rhombohedral GeAs2Te4 (R-3m, no. 166) by r2SCAN+rVV10 (remark: has imaginary modes; without LO-TO splitting) → top zone-centre optical mode 196 cm⁻¹
Ca2Hf3S8 (C2/m) by r²SCAN (remark: without LO-TO splitting) → top zone-centre optical mode 361 cm⁻¹
orthorhombic Ga2TaSbO8 (Cmmm, no. 65) by r²SCAN (remark: without LO-TO splitting) → top zone-centre optical mode 838 cm⁻¹
K3FeO3 (C2/m) by r2SCAN+U (remark: without LO-TO splitting) → top zone-centre optical mode 650 cm⁻¹